ordered AgIn₀.₉₃₇₅Ga₀.₀₆₂₅SeS(021) (space group C2, #5) / DFT (r2SCAN) / E_surf 0.43 J/m^2
LaCu5Sn (space group P63/mmc), (10-11) surface / DFT (r2SCAN) / E_surf 1.31 J/m^2